{"compound": "BaSn2Te3", "space_group": "#26", "system": "neutral V_Ba center, 24-atom cell, μi = μi(pure element)", "method": "rev-vdW-DF2", "remark": "doubtful: it includes the strain energy of another functional's geometry", "E_f [eV]": 4.4}
{"compound": "Ga5Al3As7Sb", "space_group": "#6", "system": "In_Al center (site 1 of 3), 1 out of 6", "method": "GGA-PBEsol", "substitution energy E_sub [eV]": 0.6}
{"compound": "Sc6Ru5Co(001) slab", "space_group": "#71", "system": "film thickness 13.4 Å", "method": "MACE-MPA-0 (machine-learned potential)", "γ_surf [J m-2]": 1.8}
{"compound": "Ta2W2S3Se5", "space_group": "P3m1", "system": "neutral Se-on-W antisite (site 1 of 2), 48-atom cell", "method": "optB88-vdW", "electronic density of states near the Fermi level (within about 0.4 eV) [states/eV per atom]": 0.419}
{"compound": "wurtzite cadmium telluride", "system": "Se_Cd center, 1 out of 18", "method": "r²SCAN", "substitution energy E_sub [eV]": 2.5}
{"compound": "MnRh2In", "space_group": "#225", "method": "HSE", "remark": "not the ground state", "electronic density of states near the Fermi level (within about 0.4 eV) [states/eV per atom]": 0.263, "spin polarisation of the electronic states near the Fermi level [%]": -16.14, "max. atomic spin moment ms [Bohr magnetons]": 4.355}
{"compound": "FrRbSb3", "space_group": "Fmmm", "system": "P substituting for Sb (site 1 of 2), 1 in 18", "method": "r²SCAN", "substitution energy E_sub [eV]": 0.1}
{"compound": "In3GaTeSe3", "space_group": "#6", "system": "two-dimensional crystal, 2-layer slab", "method": "MVS", "electron effective mass [m₀]": 0.49}